DFT results

With PET-OMat-S (machine-learned potential), we obtain for CsRbHfI6 (cesium rubidium hafnium iodide) in F-43m a bulk modulus of 7 GPa.

With PBE, we obtain for Sc3AlN4 in Pm-3m a Poisson's ratio (Hill average) of 0.191, a longitudinal speed of sound in a polycrystal of 9.994 km/s, a transverse speed of sound in a polycrystal of 6.177 km/s and an elastic Debye temperature of 915.6 K.

Calculations on BaCaTi2O6 in I-42m with MS2 (remark: doubtful) yield a hole mass (harmonic mean over directions) of 1.238 m_e.

With PET-MAD-S 1.6 (machine-learned potential), we obtain for Ba2SnTiSe6 (barium tin titanium selenide) in Pmm2 (remark: without LO-TO splitting) a top optical phonon of 318 cm⁻¹.

Calculations on Pb2TiRuO6 in Fm-3m with PBE yield a density of 8.730 g/cm³, a mean distance to the nearest neighbour of 2.147 Å, a lattice constant a of 7.946 Å and a mean distance from the Pb site to its 12 nearest neighbours of 2.809 Å.

With r2SCAN, we obtain for L12 Au3Ni in Pm-3m (P = 4 GPa) a mean Fermi velocity of 5.153 10⁵ m/s.

Calculations on a 2D slab of Hf2ZrSe6 (hafnium zirconium selenide) with GLLB-SC yield a hole mass (harmonic mean over directions) of 0.209 m_e.

Calculations on ordered Ta0.8Nb0.2N in P-6m2 with r2SCAN yield a density of states within about 0.2 eV of the Fermi level of 0.028 states/eV per atom, a shear modulus (Hill average) of 254.4 GPa, a Young's modulus (Hill average) of 616.0 GPa, an elastic constant C11 of 669.1 GPa, an elastic constant C12 of 208.2 GPa and an elastic constant C13 of 148.8 GPa.

Calculations on cubic PbTiO3 in Pm-3m (started as Pmmm) with SCAN yield an energy relative to the P4mm structure of 21.74 meV/atom.

Calculations on rock-salt ZrN in Fm-3m (+3% uniaxial strain along [001], other dimensions held) with PBEsol yield a density of states at the Fermi level of 0.342 states/eV per atom, a mean Fermi velocity of 9.904 10⁵ m/s, an energy relative to the unstrained cell of 16.75 meV/atom and a uniaxial stress, positive in tension of 14.66 GPa.

Calculations on Co2Si (cobalt silicide) in Fm-3m with PBE yield an elastic constant C12 of 138.7 GPa, an elastic constant C44 of 33.09 GPa and a largest spin moment on one atom of 0.284 μB.

With r2SCAN, we obtain for Cu2ZnTiS4 in Pmn21 an energy of formation of -0.9 eV per atom.

Calculations on cubic perovskite BaMoO3 in Pm-3m (at 2 GPa) with r2SCAN (remark: without LO-TO splitting) yield a top optical phonon of 552 cm⁻¹.

With PBE, we obtain for Li2HfMoO6 (lithium hafnium molybdenum oxide) in C2 (-1.6% biaxial strain parallel to (010)) a lattice constant a of 5.016 Å, a lattice constant b of 9.866 Å, a lattice constant c of 5.045 Å, a density of 5.205 g/cm³, a mean distance to the nearest neighbour of 1.949 Å and a shortest distance from Hf to its first shell of neighbours of 2.026 Å.

With PBEsol, we obtain for Sr2RuSnO6 in I4/m (at 2.5 GPa) a lattice constant a of 5.548 Å, a lattice constant c of 8.079 Å, a density of 6.557 g/cm³, a mean distance to the nearest neighbour of 2.096 Å, a shortest distance from O to its first shell of neighbours of 1.978 Å and a longest distance from O to its first shell of neighbours of 2.061 Å.

With WC, we obtain for NbMnN (niobium manganese nitride) in I41md (+2% biaxial strain parallel to (001)) a density of states within about 0.2 eV of the Fermi level of 0.579 states/eV per atom and a largest spin moment on one atom of 2.173 μB.

With PBE+D3(BJ), we obtain for CuCl2 (copper chloride) in R-3m a net moment of 0.3 μB per atom.

With GFN1-xTB (tight binding), we obtain for AsIn3P2 in Cm a volume of 27 Å³ per atom.

Calculations on Li6In5Sn intermetallic in P3m1 with PBEsol yield a density of states within about 0.4 eV of the Fermi level of 0.331 states/eV per atom.

Calculations on VTaSe4 (vanadium tantalum selenide) in P-6m2 with LDA yield a calculated band gap of 0.0 eV.

Calculations on Sn3SiO8 in P2/m (at 10 GPa) with r2SCAN yield a hole mass (harmonic mean over directions) of 1.555 m_e.

With LDA, we obtain for Al3As2Sb in I-4m2 a lowest optical phonon at the zone centre (negative if imaginary) of 71.76 cm⁻¹.

Calculations on ordered In0.75Ga0.25P in R3m (-2.4% biaxial strain parallel to (0001)) with GFN1-xTB (tight binding) yield a volume of 25 Å³ per atom.

With PBE0@PBE, we obtain for a 2D slab of Bi5SbSeTe8 (uniaxial strain εxx = -0.75%, x ∥ shortest lattice vector) an ionization potential of 5.8 eV.